First-principles data

monoclinic CuSnBiSe3 (P2_1/m); DFT-r2SCAN; orientationally averaged effective hole mass (harmonic average): 0.322 m_e